formula	space group	case	method	DOS within ~0.4 eV of E_F [states/eV per atom]
AlB4N4P	R3m	Zn substituting for B (site 4 of 4), 1 in 16	DFT (LDA)	0.070